{"formula": "trigonal Fe2 Ni7", "sg": "P-31m, no. 162", "xc": "DFT (r2SCAN)", "DOS within ~0.2 eV of E_F [states/eV per atom]": 1.377, "spin polarisation in the vicinity of the Fermi level [%]": -38.62, "maximum site-projected spin moment [Bohr magnetons]": 0.696}
{"formula": "orthorhombic Ni3 Sb2", "sg": "Ibam, no. 72", "xc": "DFT (r2SCAN)", "distance from nickel to the furthest atom in its first coordination sphere [Å]": 3.191}